Task: estimate the DFT (r2SCAN) result for hexagonal K3DySi2O7 (space group P6_3/mcm, hexagonal) (remark: without LO-TO splitting).
Answer: highest optical phonon frequency at Γ 1060 cm^-1

Q: What does DFT (r2SCAN) give for orthorhombic TbIr2B2 (space group Fddd, orthorhombic) (remark: has imaginary modes; without LO-TO splitting)?
A: The highest optical phonon frequency at Γ is 836 cm^-1.

Task: estimate the DFT (r2SCAN) result for Nd$_3$CuSnS$_7$ (space group No. 173) (remark: without LO-TO splitting).
Answer: highest optical phonon frequency at Γ 384 cm^-1

Q: What does r2SCAN+rVV10 give for SrSnOTe (space group No. 62) (remark: without LO-TO splitting)?
A: The highest optical phonon frequency at Γ is 574 cm^-1.